First-principles data

[r2SCAN meta-GGA] IrBaO₂ in Cmcm, no. 63: a-axis length = 5.688 Å, unit cell dimension b = 9.409 Å, cell length c = 5.156 Å, calculated density = 8.704 g/cm³, average nearest-neighbor distance ⟨d_NN⟩ = 2.205 Å, O–neighbour distance averaged over the 2 closest atoms = 2.029 Å